{"compound": "La₂SeS₂", "space_group": "Immm", "method": "r²SCAN+rVV10", "distance to the next valence band [eV]": 0.12}
{"compound": "C₉H₁₀NO₁₂Tb", "space_group": "P1̄", "method": "r²SCAN+rVV10", "distance to the next valence band [eV]": 0.00}